DFT results

the first intermediate in the aqueous cleavage of the Si-Si bond of SiHF-Si on an edge of a ten-atom cage cut from silicon and capped with H, as on a (100) face (a cluster model of silicon) by water (helped by H3PO4), 3 further explicit waters, etchant at 1 mol/L, associative path; at this point: adduct; ωB97M-V/SMD//B3LYP-D4; Si-Si WBO (bond to leaving group): 0.76; IAO net charge q(Si) of the central atom: 0.96 e; partial charge on the leaving silicon from intrinsic atomic orbital analysis: -0.14 e; Wiberg bond index (WBI) for the new Si-O bond: 0.63